Computed values

trigonal SrMg2Bi2 (space group P-3m1) was studied in GGA-PBE, where its ρ_calc equals 5.63 g/cm3, its energy above the convex hull of competing phases equals -144 meV atom⁻¹ and its cohesive energy per atom equals 2.53 eV atom⁻¹.